Formula & Case & Theory & Remark & Result \\
\hline
Sb in place of one Si atom in the top plane of the Si-terminated ZrSi2(021) surface & axes c < a < b & BEEF-vdW on rescaled rev-vdW-DF2 geometries & the same calculation in rev-vdW-DF2 missed its lab check on pure metals & energy change on replacing one silicon atom with antimony drawn from gaseous SbH$_3$ less 3/2 H$_2$, the removed atom going to solid silicon -2.13 eV; segregation energy relative to the equivalent site 5.6 Å below the surface (negative if this site is favored) -2.19 eV \\
gas-phase dissociative ionization e⁻ + MoO2(OMe)2 → MoO(OMe)2⁺ + O + 2 e⁻ & - & PBE0-D3(BJ)//ωB97X-D3(BJ) & not checked against measurements & thermochemical threshold at 0 K 13.59 eV \\
Ga-doped rocksalt Al$_{0.67}$Sc$_{0.33}$N with 50% of the cation sites substituted & stress-free, one quasi-random Ga24Sc16Al8N48 cell & DFT (PBEsol) & the same calculation in r2SCAN+rVV10 missed its lab check & total energy difference with respect to the wurtzite phase 263.4 meV per formula unit \\
c-BN & sodium dopant on a boron site (Na$_{B}$), charge -2, no free-carrier scattering & r²SCAN + T-matrix and Boltzmann transport & this method missed its lab check on dopants that give free carriers; the defect's scattering is probably a little low & defect concentration n$_d$ that lowers κ$_L$ by 10% at 300 K 3.5e+18 per cm³; defect concentration n$_d$ that lowers κ$_L$ by 50% at 300 K 6.2e+19 per cm³ \\